crystal; space group; system; method; remark; H–P bond length at the defect (64-site supercell, single k-point) [Å]
zinc-blende CdTe; F-43m; P on Te's site next to interstitial H, charge 0, C3v symmetry; HSE06 at r2SCAN's lattice; the structure may be metastable in r2SCAN; 1.425